{"formula": "amorphous indium-gallium oxide (3:1 In:Ga)", "case": "In atom (bonded to 6 O; 3.79 Å from the defect) at interstitial H (charge +1; as a hydroxyl; nearest metals In at 2.4 Å, Ga at 2.7 Å, In at 2.7 Å, In at 2.8 Å and In at 2.9 Å)", "xc": "DFT-r2SCAN", "remark": "such values missed their lab check, which had only other elements; a learned potential made the glass", "indium-115 quadrupolar coupling C_Q [MHz]": 151, "asymmetry parameter η of the electric field gradient tensor": 0.77}
{"formula": "otherwise H-covered Si(110)", "case": "band of the Si-H stretch of SiH bonded to Ge and two Si (one mode per cell) at the reacting site before the step Cl* + H* → HCl(g) (at two bonded surface atoms (Si-Cl and Ge-H)), 1.3 nm² cell", "xc": "DFT-PBEsol", "mean length of the bonds involved in the stretch [angstrom]": 1.507}
{"formula": "amorphous SiO2 with 4.1 OH per nm²", "case": "reaction O-[C5H13O2Si]* + MoO2Cl2 → O-MoOCl2(O[C5H13O2Si])* at a full inhibitor layer of trimethoxy(propyl)silane (bound by Si(nPr)(OMe)3 + H* → SiC5H13O2* + CH4O; 2.8 per nm²), 1.45 nm² cell, gas at 10 Pa", "xc": "transition-state theory on rev-vdW-DF2//r2SCAN+rVV10", "remark": "not checked against measurements; one patch of a glass that a learned potential made; the product can fall back, so it assumes a further step that takes 1 s; the slab has a lower form; with estimated vibrations", "log10 of net reaction events per site per second at 250 °C, disregarding competing reactions": -13.1, "log10 of net reaction events per site per second at 400 °C, disregarding competing reactions": -13.4, "log10 of net reaction events per site per second at 550 °C, disregarding competing reactions": -13.6}
{"formula": "zinc-blende SiGe", "case": "Cu interstitial, an ordered alloy, charge 0, spin 1/2, about Td symmetry, nucleus: Cu with 4 Si at 2.45 Å and 6 Ge at 2.80 to 2.81 Å, part of the defect and with the most spin", "xc": "DD-PBE0 on HSE06 geometries", "remark": "probably depends on the cell's size", "integrated spin magnetization in the atom's Voronoi volume [electrons]": 0.125}
{"formula": "H_i defect in amorphous In-Zn oxide, cation ratio In:Zn = 1:5", "case": "number of atoms: 150, sample index: 2", "xc": "DD-PBE0 + transition-state theory with r2SCAN prefactors", "remark": "a learned potential made the glass; the activation energy is too high, to judge by measurements", "effective activation energy of defect diffusion, charge state +1, 100 to 400 °C [eV]": 1.25, "log10 of the diffusion pre-exponential factor D_0 in cm²/s, charge state +1, 100 to 400 °C": -1.3}
{"formula": "V_O + N near the interface of a-Al₂O₃ on bixbyite In₂O₃(001)", "case": "5.2 Å deep in a-Al₂O₃, measured from interface 1", "xc": "DFT-r2SCAN", "remark": "one site in one model; one charge is only metastable; includes a wider rearrangement of the stack; the same calculation in HSE06 missed its lab check", "thermodynamic charge transition level ε(+2/+1) above the valence-band maximum of bixbyite In₂O₃ [eV]": 2.32, "thermodynamic charge transition level ε(+2/-1) above the valence-band maximum of bixbyite In₂O₃ [eV]": 1.68}
{"formula": "clean GaAs(001)-c(4×4)β", "case": "reaction Ga(CH3)3(g) → Ga(CH3)2* + CH3* (dissociative adsorption) at the two atoms of one dimer (bare As and bare As), the dimer is the middle one of its block, 1.28 nm² cell", "xc": "RPBE//r2SCAN+rVV10", "remark": "r2SCAN+rVV10 missed its lab check on barriers", "ΔE‡ (from the adsorbed state) [eV]": 1.59, "energy of the transition state above the separated reactants [eV]": 1.80, "energy barrier of the reverse step [eV]": 1.67, "energetic span δE, max(E_j − E_i) with state j after state i [eV]": 1.80}
{"formula": "e + TaF₃(OH) → OH + TaF₃+ + 2e (dissociative ionization, gas phase)", "xc": "CCSD(T)//ωB97X-D3(BJ)", "remark": "not checked against measurements", "thermochemical threshold E_th(0 K) [eV]": 12.91}
{"formula": "SiPh(OMe)3 adsorbed on bare Co(0001)", "case": "non-dissociative adsorption, θ = 0.68 nm⁻²", "xc": "r2SCAN+rVV10", "adsorption-induced deformation energy of the surface [eV]": 0.33, "ΔE_def of the adsorbate [eV]": 1.07, "interaction energy of adsorbate and substrate frozen in their adsorbed geometries [eV]": -4.26, "ΔE_c,nl on adsorption (nonlocal dispersion term) [eV]": -1.19}
{"formula": "amorphous indium gallium zinc oxide with an atomic ratio of In:Ga:Zn = 1:1:4", "case": "O atom (bonded to 4 Zn; 2.66 Å from the defect) at an O vacancy holding one H (charge -1; as H on metal; the missing O was bonded to 4 Zn; nearest metals Zn at 1.9 Å, Zn at 2.1 Å, Zn at 2.1 Å, Zn at 2.8 Å and Zn at 3.0 Å)", "xc": "HSE06 on r2SCAN geometries", "remark": "such values missed their lab check; a learned potential made the glass; it may ionize in a larger cell; metals trap two of the electrons, and in HSE06 such forms are almost never as stable as charge +1", "¹⁷O QCC (C_Q) [MHz]": -3.69}
{"formula": "amorphous InGaZnO4 (cooled at 3 K/ps)", "case": "Zn atom (bonded to 4 O at 1.87 to 2.04 Å), defect-free, quenched sample 5", "xc": "r2SCAN with semicore states", "remark": "such values missed their lab check; a learned potential made the glass", "⁶⁷Zn NMR quadrupolar coupling parameter C_Q [MHz]": -22.3}
{"formula": "barium germanide (Ba₃Ge₅)", "sg": "Cmcm", "case": "c > a > b", "xc": "DFT-r2SCAN", "cell length a [angstrom]": 10.366, "b [angstrom]": 8.689, "cell length c [angstrom]": 10.385}
{"formula": "Cl-covered Cu(111) at a coverage of 9.1 Cl atoms/nm², starting from the clean surface", "case": "removal of one surface atom as CuCl2(g), A = 0.66 nm² per surface cell", "xc": "rev-vdW-DF2//r2SCAN+rVV10", "remark": "not checked against measurements; an upper bound", "E_rem, lowest value among the sites found, any ligands sourced from the surface [eV]": 1.70}
{"formula": "single copper atom on the (0001) face of hafnium", "xc": "transition-state theory on PBEsol", "remark": "the same calculation in r2SCAN+rVV10 missed its lab check on barriers", "Γ_hop per path in the easiest direction at 25 °C [s⁻¹]": 1.9e+10, "Γ_hop per path in the easiest direction at 100 °C [s⁻¹]": 4.9e+10}
{"formula": "tungsten", "sg": "Im3̄m", "case": "substitutional Mg impurity", "xc": "RPBE + defect scattering theory", "remark": "spin-orbit coupling would change it", "dilute-limit defect resistivity per at.% [μΩ cm per at.%]": 5.90}
{"formula": "bare (0001) surface of α-Al₂O₃", "case": "F atom (bonded to Cl, and to Al of the surface) of intact adsorbed ClF3, at a coverage of 0.73/nm²", "xc": "r2SCAN+rVV10", "remark": "at best metastable, as a reacted form is lower", "F-Cl bond distance [angstrom]": 1.94, "adsorbate–surface F–Al bond length [angstrom]": 1.83, "z coordinate relative to the highest non-hydrogen atom of the slab without adsorbate [angstrom]": 2.1}